Within r2SCAN, the (11-2) surface of NdIO5 (C2/c) is found to have a surface energy of 0.6 J m⁻².
The (110) surface of GdMoO4Cl (C2/m) was studied in r2SCAN, where its surface energy equals 0.5 J m⁻².
The (213) surface of ZrF4 (I4/mmm) was studied in r²SCAN+rVV10, where its surface energy equals 0.3 J m⁻².
Within r²SCAN+rVV10, the (001) surface of Cu15Mg8Ge8MoTe32 (No. 82) is found to have a surface energy of 0.6 J m⁻².